DFT results

| Compound | Symmetry | Functional | a_exc (Wannier-Mott) [Å] | Wannier-Mott exciton binding energy [eV] |
|---|---|---|---|---|
| Ga5P3Se2S | Pmm2 | the Wannier-Mott model (on r2SCAN's masses and permittivity) | 28.9 | 0.032 |
| HgInAlTe4 | I-4 | the Wannier-Mott model (on r2SCAN's masses and permittivity) | 48.1 | 0.017 |
| BiBr3 | C2/m | the Wannier-Mott model (on r2SCAN's masses and permittivity) | 4.7 | 0.329 |
| Ca3SnH2 | Cmcm | the Wannier-Mott model (on r2SCAN's masses and permittivity) | 35.6 | 0.018 |
| CuGaTe2 | Pna2_1 | the Wannier-Mott model (on r2SCAN's masses and permittivity) | 89.3 | 0.008 |
| Cu6GeWS8 | F-43m | the Wannier-Mott model (on r2SCAN's masses and permittivity) | 23.0 | 0.042 |
| ordered Hg0.25Zn0.75O | I-4m2 | the Wannier-Mott model (on r2SCAN's masses and permittivity) | 12.7 | 0.118 |
| K2ZnSiSe4 | I-4 | the Wannier-Mott model (on r2SCAN's masses and permittivity) | 12.1 | 0.125 |